Computed values

diamond cubic Si (Fd-3m), Te on Si's site next to interstitial O, charge +1, spin 1/2, about Cs symmetry, nucleus: Si with 4 Si at 2.35 to 2.36 Å, 5.78 Å from the atom with the most spin, mean of 2 alike / DD-PBE0 on HSE06 geometries (remark: probably depends on the cell's size; the isotropic part lacks core polarization) / isotropic ²⁹Si hyperfine coupling a: -22.8 MHz / axial ²⁹Si hyperfine coupling b (A∥ = a + 2b): -0.35 MHz
α-quartz silica, (Zr_{Si} + F_{i}) complex, charge 0, spin 1/2, about C1 symmetry, nucleus: Si with 4 O at 1.60 to 1.62 Å, 4.58 Å from the atom with the most spin / DD-PBE0 on HSE06 geometries (remark: the isotropic part lacks core polarization) / isotropic ²⁹Si hyperfine coupling a: 0.61 MHz / axial ²⁹Si hyperfine coupling b (A∥ = a + 2b): -0.25 MHz
4H-silicon carbide (P63mc, #186), Mg at the Si position paired with vanadium at the Si position, 4H polytype, charge 0, spin 1/2, on the hexagonal site of Si and the quasi-cubic site of Si, about C1 symmetry, nucleus: Si with 4 C at 1.85 to 1.89 Å, 1.85 Å from the atom with the most spin, the lower in isotropic coupling's size of 2 such / DD-PBE0 on HSE06 geometries (remark: the isotropic part lacks core polarization) / isotropic ²⁹Si hyperfine coupling a: 21.0 MHz / axial ²⁹Si hyperfine coupling b (A∥ = a + 2b): 0.30 MHz
monoclinic HfO2 (P21/c), Si on Hf's site next to Si on Hf's site, charge -1, spin 1/2, about C1 symmetry, nucleus: Si with 3 O at 1.67 to 1.70 Å, part of the defect and with the most spin / r2SCAN on HSE06 geometries (remark: this charge is never the stable one; the isotropic part lacks core polarization) / isotropic ²⁹Si hyperfine coupling a: -1647 MHz / axial ²⁹Si hyperfine coupling b (A∥ = a + 2b): -58.7 MHz